DFT results

Task: estimate the harmonic transition-state theory on r2SCAN+rVV10//rev-vdW-DF2 result for the reaction Hf(N(CH3)2)4(NH2)* → Hf(HN(CH3)2)(N(CH3)2)3(NH)* on Hf/N-terminated HfN(100) (remark: the same calculation in rev-vdW-DF2 missed its lab check on barriers).
Answer: log₁₀ of the forward rate constant k<sub>f</sub> (s⁻¹) at 200 °C 1.0, log₁₀ of the forward rate constant k<sub>f</sub> (s⁻¹) at 300 °C 3.0, log₁₀ of the forward rate constant k<sub>f</sub> (s⁻¹) at 400 °C 4.3 and log₁₀ of the backward rate constant k<sub>b</sub> (s⁻¹) at 300 °C 4.3

Task: estimate the harmonic transition-state theory on optB88-vdW//rev-vdW-DF2 result for Ir(cod)(Cp)* + O* → Ir(cyclo[CCH<sub>2</sub>CH<sub>2</sub>CHCHCH<sub>2</sub>CH<sub>2</sub>CH])(Cp)* + OH* on Ir(211) (cod: 1,5-cyclooctadiene) (remark: the same calculation in rev-vdW-DF2 missed its lab check on barriers; an adsorbate's ring lies on the surface, and has nearly left its metal; the barrier may be far too high, as the path may not begin at the reactant's lowest pose).
Answer: log10 of the forward reaction rate per site in s⁻¹ at unit coverages and 200 °C -11.5, log10 of the forward reaction rate per site in s⁻¹ at unit coverages and 300 °C -7.2 and log10 of the forward reaction rate per site in s⁻¹ at unit coverages and 400 °C -4.2

Task: estimate the harmonic transition-state theory on RPBE//rev-vdW-DF2 result for the reaction MoO(acac)2(OH)* → MoO2(acac)2* + H* on Mo(111) (acac: acetylacetonate) (remark: close to its periodic image, so may depend on the cell's size; the barrier may be far too high, as the path may not begin at the reactant's lowest pose).
Answer: log₁₀ of the forward rate constant k<sub>f</sub> (s⁻¹) at 200 °C 1.0, log₁₀ of the forward rate constant k<sub>f</sub> (s⁻¹) at 300 °C 3.2 and log₁₀ of the forward rate constant k<sub>f</sub> (s⁻¹) at 400 °C 4.7

Q: What does harmonic transition-state theory on rev-vdW-DF2 give for the reaction Al(CH3)2* → Al(CH3)* + CH3* on Rh(100) (remark: this method missed its lab check on barriers; the saddle is mainly another motion than the bond's breaking)?
A: The log₁₀ of the forward rate constant k<sub>f</sub> (s⁻¹) at 200 °C is 11.2, the log₁₀ of the forward rate constant k<sub>f</sub> (s⁻¹) at 300 °C is 11.3, the log₁₀ of the forward rate constant k<sub>f</sub> (s⁻¹) at 400 °C is 11.4 and the log10 of the reverse rate constant in s⁻¹ at 300 °C, per site at unit coverages is 4.8.

Task: estimate the harmonic transition-state theory on optB88-vdW//rev-vdW-DF2 result for the elementary step CH<sub>3</sub>CH<sub>2</sub>I* → C<sub>2</sub>H<sub>5</sub>* + I* on PF<sub>3</sub>-covered Ru(0001) with 2.9 preadsorbed PF<sub>3</sub> per nm² (surface cell area 1.02 nm²) (remark: the same calculation in rev-vdW-DF2 missed its lab check on clean surfaces' barriers).
Answer: log₁₀ of the forward rate constant k<sub>f</sub> (s⁻¹) at 200 °C 7.6, log₁₀ of the forward rate constant k<sub>f</sub> (s⁻¹) at 300 °C 8.4, log₁₀ of the forward rate constant k<sub>f</sub> (s⁻¹) at 400 °C 9.0 and log10 of the reverse rate constant in s⁻¹ at 300 °C, per site at unit coverages -3.7

Task: estimate the harmonic transition-state theory on RPBE//rev-vdW-DF2 result for the reaction SiH3Cl* → SiH2Cl* + H* on Si-terminated MnP-type RhSi(011) (axes b < a < c) precovered with 8.8 Cl per nm² (1.58 nm² cell) (remark: the reactant is unbound in this method, so this means little).
Answer: log₁₀ of the forward rate constant k<sub>f</sub> (s⁻¹) at 200 °C -4.6, log₁₀ of the forward rate constant k<sub>f</sub> (s⁻¹) at 300 °C -1.9 and log₁₀ of the forward rate constant k<sub>f</sub> (s⁻¹) at 400 °C 0.0

Task: estimate the harmonic transition-state theory on r2SCAN+rVV10//rev-vdW-DF2 result for the reaction CCHCHCHCHC* → CCHCHCCHC* + H* on Mo/Si-terminated tetragonal MoSi2(110) (remark: the same calculation in rev-vdW-DF2 missed its lab check on barriers; the barrier may be too low, as DFT didn't follow the whole path).
Answer: log₁₀ of the forward rate constant k<sub>f</sub> (s⁻¹) at 200 °C 3.8, log₁₀ of the forward rate constant k<sub>f</sub> (s⁻¹) at 300 °C 5.5, log₁₀ of the forward rate constant k<sub>f</sub> (s⁻¹) at 400 °C 6.7 and log10 of the reverse rate constant in s⁻¹ at 300 °C, per site at unit coverages 6.2

Q: What does harmonic transition-state theory on r2SCAN+rVV10//rev-vdW-DF2 give for the reaction HMe-amd* → Me-amd* + H* on Al/Cu-terminated θ-CuAl2(101) (HMe-amd: N,N'-dimethylacetamidine, Me-amd: N,N'-dimethylacetamidinate) (remark: the same calculation in rev-vdW-DF2 missed its lab check on barriers)?
A: The log₁₀ of the forward rate constant k<sub>f</sub> (s⁻¹) at 200 °C is 4.8, the log₁₀ of the forward rate constant k<sub>f</sub> (s⁻¹) at 300 °C is 6.1, the log₁₀ of the forward rate constant k<sub>f</sub> (s⁻¹) at 400 °C is 7.0, the log10 of the reverse rate constant in s⁻¹ at 300 °C, per site at unit coverages is 2.1 and the log10 γ at 300 °C, γ = reaction probability per gas-surface collision is 0.0.